At the GGA-PBE level, rhombohedral nickel copper cadmium phosphide (NiCuCd$_3$P$_{10}$) (R3m, no. 160) shows a volume of 19.5 Å3/atom.
According to GGA-PBEsol, NiSi (F-43m) (at 12 GPa) has an average DOS within approximately ±0.2 eV of the Fermi level of 0.436 states/eV per atom and an average v$_F$ of 9.051 10⁵ m/s.
According to PET-OMat-S (machine-learned potential), hexagonal lithium peroxide (P6$_3$/mmc, no. 194) (uniaxial strain ∥ [11$\bar{2}$0]: +1.6%, transverse dimensions constant) has a strain energy E$_s$ of 1.006 meV per atom and an axial stress under uniaxial loading (tensile positive) of 2.454 GPa.
According to GGA-PBE, trigonal zirconium tungsten titanium nitride (ZrWTi$_2$N$_4$) (P$\bar{3}$m1, no. 164) has a formation energy from the elements of -1.16 eV/atom.
According to GGA-PBE, monoclinic magnesium zinc oxide (Mg$_5$ZnO$_6$) (P2/m, no. 10) (uniaxial [001] strain of -1.2%) has a theoretical E$_g$ (direct) of 3.644 eV.
At the r²SCAN level, Zr5C2N3 (R-3m) (+3% biaxial strain in the (0001) plane) shows a volume of 13.0 Å3/atom.
According to r²SCAN, SrPbZr2O6 (Pmm2) (+1.5% uniaxial strain along [010]) has a theoretical E$_g$ of 3.78 eV.
According to GGA-PBEsol, NiAuIn2 (C2/m) has an average DOS within approximately ±0.4 eV of the Fermi level of 0.412 states/eV per atom.